Simulation summary

We ran PET-OMat-S (machine-learned potential) on TaRe2Ga intermetallic in P4/mmm, tetragonal (remark: without LO-TO splitting) and found that its top zone-centre optical mode is 211 cm⁻¹. We ran r²SCAN on ordered Cd0.8Zn0.2S in R3m, rhombohedral and found that its reciprocal of the direction-averaged inverse hole effective mass is 0.386 m₀. We ran r²SCAN on Ti2NbNi3 intermetallic in Amm2, orthorhombic and found that its DOS within ~0.2 eV of EF is 0.853 states/eV per atom. We ran r²SCAN+rVV10 on CuNCO in Cmcm, orthorhombic and found that its bulk modulus B is 30 GPa. We ran r²SCAN on Rb2Pb3Te5 (rubidium lead telluride) in C2/m, monoclinic and found that its mean first-shell distance at the Pb site is 3.108 Å. When Sn3PtNi12 intermetallic in P4/mmm, tetragonal is calculated with PBEsol, the magnetic moment is 0.07 μB per atom. When ordered Mg0.5Hg0.5GeP2 in I-4, tetragonal (under uniaxial strain of -1.2% in the [001] direction) is calculated with WC, the theoretical minimum direct band gap is 1.069 eV. When SbIn3S4Te2 in Cm, monoclinic is calculated with r²SCAN, the heat of formation is -0.47 eV atom⁻¹. We ran rev-vdW-DF2 on In3GaTeSe2S in P1 (remark: doubtful: the gap is so narrow that the bands may be inverted) and found that its conduction-band effective mass is 0.09 m₀. When Mn2NiAl3 intermetallic in P4/mmm, tetragonal is calculated with PBEsol, the lowest zone-center optical phonon frequency (negative if imaginary) is 147.8 cm⁻¹, the optical reflectivity at a wavelength of 589 nm is 49.81 %, the refractive index at a wavelength of 589 nm is 2.504, the k at 589 nm is 2.771, the refractive index at a wavelength of 193 nm is 1.933 and the k at 193 nm is 2.549. We ran HSE06 on Mn5Co intermetallic in Amm2, orthorhombic and found that its DOS within ~0.2 eV of EF is 0.730 states/eV per atom. We ran DD-RSH-CAM on C5H6N2O4 in P-1 (+1% biaxial strain in the (010) plane) and found that its theoretical minimum direct band gap is 7.651 eV.